amorphous multicomponent oxide with In, Ga and Zn cations in a mole ratio of 4:1:1, In atom (neighbours O at 2.07, 2.14, 2.19, 2.25, 2.29, 2.37 and 2.55 Å; nearest metal In at 3.02 Å), undefected host, quenched structure no. 7 by HSE06 ΔSCF on r²SCAN geometries (remark: not checked against measurements; a learned potential made the glass) -> In 3d core-level binding energy shift relative to the In average in the defect-free film -0.09 eV